We ran HSE on a defect pair of a Si antisite on the N site and an Al-on-Si substitution (Si_N–Al_Si) in β-trisilicon tetranitride (P6_3/m) (on the N site with 3 Si neighbours at a mean 1.74 Å, net spin 1 μB at charge -1 and 0 μB at charge -2) (remark: one charge is never the lowest (negative U); the pair isn't bound at some charges) and found that its mass-weighted displacement ΔQ between the charge states (-1/-2) is 2.35 amu^½ Å and its largest displacement of an atom between the charge states (-1/-2) is 0.32 Å. We ran harmonic transition-state theory on optB88-vdW//rev-vdW-DF2 on AlH(CH3)2* → Al(CH3)2* + H*, Al/Ni-terminated NiAl(110), 1.2 iPr-amd nm⁻² precoverage (1.64 nm² cell, iPr-amd: N,N'-diisopropylacetamidinate) (remark: the same calculation in rev-vdW-DF2 missed its lab check on clean surfaces' barriers) and found that its log10 of the forward rate constant in s⁻¹ (200 °C) is 12.4, its log10 of the forward rate constant in s⁻¹ (300 °C) is 12.5, its log10 of the forward rate constant in s⁻¹ (400 °C) is 12.6, its log10 of the backward rate constant in s⁻¹ (300 °C, per site at unit coverages) is 11.2 and its log10 of the reaction probability per collision from the gas (300 °C, if the layer doesn't block it) is 0.0.